DFT results

ordered K₀.₅Na₀.₅ZnF₃ [Fm3̄m], pressurized to 9 GPa
functional: GGA-PBE
lowest Γ-point phonon frequency excluding acoustic modes (imaginary reported as negative): -133.2 1/cm

cobalt sulfoantimonide [P2₁3], (001) in-plane biaxial strain of -2.4%
functional: GW (G0W0@PBE)
computed band gap: 0.8 eV
experimental value: unstrained CoSbS (pararammelsbergite type, Pbca): band gap = 0.5 eV (thermal gap, from data above 600 K, resistivity vs temperature)

CsCl-type LiAg [Pm3̄m]
functional: GGA-PBE
C44: 30.05 GPa
Poisson's ratio from the Hill-averaged bulk and shear moduli: 0.358

ordered Ta₂Se₀.₅Te₀.₅, free-standing 2D crystal, +2.25% in-plane uniaxial strain perpendicular to the shortest lattice vector
functional: GGA-PBEsol
remark: doubtful
work function: 3.9 eV

2H-CuGaO2 [P63/mmc], -1.5% biaxial strain in the (0001) plane, other dimensions held
functional: HSE06+D3(BJ)
computed band gap: 2.4 eV
experimental value: unstrained CuGaO2 (phase not stated): optical gap = 3.6 eV (direct absorption edge, at F and L points)

Rh2Sn [Pnma]
functional: r²SCAN
maximum first-shell Sn–neighbour separation r_max: 2.925 Å

PtAu [P6̄m2], (0001) in-plane biaxial strain of +2.25%
functional: GGA-PBE
cell volume per atom: 17 Å³ per atom

TiTa₂NbCo₈ [P3m1]
functional: GGA-PBEsol
remark: doubtful
magnetic moment per atom: 0.2 μB/atom

La₂FeGaO₆ [P4/mmm]
functional: HSEsol
remark: doubtful
magnetic moment per atom: 0.2 μB/atom

Mg3Zn5O8 [P3m1], +4.5% shear strain between [11-20] and [0001]
functional: PW91
electron effective mass: 0.24 m_0

SnAl4 [I4/mmm]
functional: MACE-MPA-0 (machine-learned potential)
remark: without LO-TO splitting
highest Γ-point phonon frequency: 249 1/cm

ordered Zr₀.₁₂₅Ti₀.₈₇₅N [P2/m], uniaxial strain ∥ [001]: +1.2%
functional: GGA-PBEsol
computed band gap: 0.0 eV

RbAgO [I4/mmm], (100) in-plane biaxial strain of -1.5%
functional: WC
remark: doubtful
hole effective mass mh* harmonically averaged over directions: 3.590 m_0

ZrSiC₂ [P6₃mc], (0001) in-plane biaxial strain of +2%
functional: GW (G0W0@PBEsol)
computed Eg (direct): 1.299 eV

Ga₂AlAsSb₂ [P3m1]
functional: SevenNet-l3i5 (machine-learned potential)
lowest Γ-point phonon frequency excluding acoustic modes (imaginary reported as negative): 42.53 1/cm

B3 aluminum monophosphide, (001) in-plane biaxial strain of -1.6%
functional: PET-OMat-S (machine-learned potential)
cell volume per atom: 21 Å³ per atom

Li₆SiWTe₈ [P4̄2m], (001) in-plane biaxial strain of +0.8%
functional: PET-MAD-S 1.6 (machine-learned potential)
E_strain: 0.238 meV atom⁻¹
avg. in-plane stress (+ = tension): 0.134 GPa

NaSnNbBiO₆ [F4̄3m]
functional: revPBE
remark: doubtful: it includes the strain energy of another functional's geometry
heat of formation: -1.5 eV/atom

strontium diiodide [Fm3̄m], (001) in-plane biaxial strain of +3%
functional: GGA-PBE
remark: doubtful
electron effective mass: 0.55 m_0

ZrTa2W3C6 [Cm]
functional: PET-OMat-S (machine-learned potential)
cell volume per atom: 11 Å³ per atom

Ga2Al3As5 [I-4m2]
functional: revPBE+D3(BJ)
electron effective mass: 0.12 m_0

Na₃AsSe₄ [I4̄3m], using the Na₃PSe₄ cell parameters
functional: GGA-PBEsol
nearest-neighbor distance averaged over all atoms: 2.580 Å
average distance from the As site to its 4 nearest neighbors: 2.348 Å

tungsten(IV) telluride, free-standing 2D crystal
functional: GGA-PBE
hole effective mass mh* harmonically averaged over directions: 0.407 m_0

wolframite-type scandium orthoniobate [P2/c], (001) in-plane biaxial strain of +2%
functional: rSCAN
electron effective mass: 1.71 m_0